Computed values

compound  symmetry  case  theory  remark  result
Ag4Cu3  C2/m, No. 12  (100) facet, 9.4 Å film  GGA-PBEsol  -  theoretical E_gap 0.00 eV
GeSi2  I41/amd, No. 141  (110) facet, 9.6 Å film, hydrogen-capped  r²SCAN  -  theoretical E_gap 1.53 eV
AlN2Y  Pna21, No. 33  (010) facet, 14.0 Å film  HSE  -  CBM depth below vacuum 1.45 eV
Sr2Mg3GaSn4  P-4m2  neutral Ga-on-Sn antisite (site 2 of 3), 30-atom cell  MGGAC  doubtful  density of states within about 0.4 eV of the Fermi energy 0.217 states/eV per atom
At2Sn  P63mc, No. 186  -  rVV10  -  hole conductivity effective mass (directional harmonic mean) 0.330 m0; modulus of rigidity (Hill average) 7.68 GPa; Young's modulus E in the Hill approximation 20.17 GPa; single-crystal elastic constant C11 27.95 GPa; single-crystal elastic constant C12 13.16 GPa
AuOScSe  P21, No. 4  neutral Se antisite on the Au site (2-fold site), 32-atom cell  GGA-PBEsol  doubtful: a reported test of magnetic order or of stability may not show what is said of it  maximum change in position of a host atom 1.469 Å
In2Po5  C2/m, No. 12  -  r²SCAN+D4  -  hole conductivity effective mass (directional harmonic mean) 0.451 m0
Fe3Ni8Pt  P2/m, No. 10  neutral Fe antisite on the Ni site (site 5 of 5), 24-atom cell  GGA-PBEsol  -  mean radial shift ⟨Δr⟩ of the defect's first neighbours (negative if inward) 0.003 Å; maximum change in position of a host atom 0.009 Å
O3Sr2Zn  C2/c, No. 15  (001) facet, 5.9 Å film  optB88-vdW  -  CBM depth below vacuum 2.80 eV
AlGaSSe2  Cc, No. 9  neutral Al antisite on the Ga site, 30-atom cell, from the pure elements  GGA-PBEsol  -  defect formation energy -0.71 eV
NiPt2  I4/mmm, No. 139  (100) facet, 5.4 Å film  N12  -  density of states within about 0.2 eV of the Fermi energy 1.662 states/eV per atom; spin polarisation in the vicinity of the Fermi level -47.27 %; maximum spin magnetic moment on a single atom 0.832 μB
LiYF4  I41/a  (001) surface, 13.3 Å film  MGGAC  -  VBM depth below vacuum 9.47 eV
Co5Ga6Ni  Cmmm, No. 65  (010) facet, 18.1 Å film  GGA-PBEsol  -  work function 4.89 eV
GaIn2PSb2  I-4m2, No. 119  -  r²SCAN  -  unit-cell parameter a 4.387 Å; cell parameter along the c axis 18.57 Å; density ρ 5.333 g/cm³; average nearest-neighbor distance 2.632 Å; smallest interatomic separation 2.606 Å
ordered W0.5Mo0.5S1.25Te0.75  P3m1, No. 156  neutral Te monovacancy (site 1 of 3), 48-atom cell, from the pure elements  HSE  doubtful: it includes the strain energy of another functional's geometry  defect formation energy 1.90 eV
KTeOF3  P21  neutral F vacancy (site 1 of 3), 24-atom cell  r²SCAN+D4  -  M_tot per cell 1 μB; maximum spin magnetic moment on a single atom 0.127 μB
FeMn4Ti5  P4/mmm, No. 123  (101) facet, 8.6 Å film  r²SCAN  doubtful  work function 3.61 eV
ordered Sn0.875Ge0.125Te  Cm, No. 8  -  MACE-MPA-0 (machine-learned potential)  doubtful: it includes the strain energy of another functional's geometry  ΔH_mix relative to SnTe (Pnma) and GeTe (Pnma) 5.496 meV per atom
CdGe2Na6  C2/m, No. 12  (010) facet, 7.8 Å film  r²SCAN  -  density of states within about 0.2 eV of the Fermi energy 0.361 states/eV per atom
scheelite-type YVO4  I41/a  H substituting for O, 6.25% H  WC  -  M_tot per cell 1 μB; maximum spin magnetic moment on a single atom 0.860 μB
PH4Br  P4/nmm  sheet, 3 layers  r²SCAN+D3(BJ)  doubtful  hole conductivity effective mass (directional harmonic mean) 3.029 m0
CoO6SeSr  P312, No. 149  -  HSE  -  maximum spin magnetic moment on a single atom 0.518 μB
InSnZn  F-43m, No. 216  -  r²SCAN  doubtful  density of states within about 0.2 eV of the Fermi energy 0.461 states/eV per atom; mean Fermi speed 11.58 10⁵ m/s
PdN2O6  P21/c  sheet, 1 layer  r²SCAN+rVV10  doubtful  thickness d from the bottommost to the topmost atom 4.345 Å; unit-cell parameter a 5.440 Å